Simulation summary

r²SCAN run on hexagonal BCRe₈ [No. 187] finished: 58.4 nm reflectivity calculated with time-dependent DFT = 47.8 %, 30.4 nm reflectivity calculated with time-dependent DFT = 0.39 %, TD-DFT optical penetration depth δ_p at λ = 58.4 nm = 4.2 nm, TD-DFT optical penetration depth δ_p at λ = 30.4 nm = 38.9 nm
LDA run on hexagonal Al₃AsS₆ [No. 173] finished: 58.4 nm reflectivity calculated with time-dependent DFT = 6.2 %, 30.4 nm reflectivity calculated with time-dependent DFT = 0.17 %, TD-DFT optical penetration depth δ_p at λ = 58.4 nm = 25.8 nm, TD-DFT optical penetration depth δ_p at λ = 30.4 nm = 242.7 nm
r²SCAN run on trigonal COs₆V₂ [No. 164] finished: 58.4 nm reflectivity calculated with time-dependent DFT = 38.0 %, 30.4 nm reflectivity calculated with time-dependent DFT = 0.99 %, TD-DFT optical penetration depth δ_p at λ = 58.4 nm = 4.0 nm, TD-DFT optical penetration depth δ_p at λ = 30.4 nm = 19.7 nm
r²SCAN run on monoclinic AlLiS₄Si [No. 7] finished: 58.4 nm reflectivity calculated with time-dependent DFT = 9.5 %, 30.4 nm reflectivity calculated with time-dependent DFT = 0.21 %, TD-DFT optical penetration depth δ_p at λ = 58.4 nm = 21.9 nm, TD-DFT optical penetration depth δ_p at λ = 30.4 nm = 380.8 nm
LDA run on hexagonal MoOs₆Re [No. 187] finished: 58.4 nm reflectivity calculated with time-dependent DFT = 44.4 %, 30.4 nm reflectivity calculated with time-dependent DFT = 1.23 %, TD-DFT optical penetration depth δ_p at λ = 58.4 nm = 3.8 nm, TD-DFT optical penetration depth δ_p at λ = 30.4 nm = 15.9 nm
r²SCAN run on tetragonal K₅O₂Sr₂ [No. 123] finished: 58.4 nm reflectivity calculated with time-dependent DFT = 0.80 %, 30.4 nm reflectivity calculated with time-dependent DFT = 0.30 %, TD-DFT optical penetration depth δ_p at λ = 58.4 nm = 30.1 nm, TD-DFT optical penetration depth δ_p at λ = 30.4 nm = 58.1 nm
r²SCAN run on monoclinic OsPtRe₈ [No. 11] finished: 58.4 nm reflectivity calculated with time-dependent DFT = 45.5 %, 30.4 nm reflectivity calculated with time-dependent DFT = 0.46 %, TD-DFT optical penetration depth δ_p at λ = 58.4 nm = 3.9 nm, TD-DFT optical penetration depth δ_p at λ = 30.4 nm = 29.3 nm
r²SCAN run on hexagonal CRu₂Tc₂ [No. 194] finished: 58.4 nm reflectivity calculated with time-dependent DFT = 33.1 %, 30.4 nm reflectivity calculated with time-dependent DFT = 0.61 %, TD-DFT optical penetration depth δ_p at λ = 58.4 nm = 4.2 nm, TD-DFT optical penetration depth δ_p at λ = 30.4 nm = 18.7 nm
LDA run on orthorhombic B₁₄Ir₂W₅ [No. 63] finished: 58.4 nm reflectivity calculated with time-dependent DFT = 41.7 %, 30.4 nm reflectivity calculated with time-dependent DFT = 0.82 %, TD-DFT optical penetration depth δ_p at λ = 58.4 nm = 5.9 nm, TD-DFT optical penetration depth δ_p at λ = 30.4 nm = 19.8 nm
r²SCAN run on Li2ThS3 [C2/m] finished: 58.4 nm reflectivity calculated with time-dependent DFT = 5.1 %, 30.4 nm reflectivity calculated with time-dependent DFT = 0.38 %, TD-DFT optical penetration depth δ_p at λ = 58.4 nm = 16.5 nm, TD-DFT optical penetration depth δ_p at λ = 30.4 nm = 64.4 nm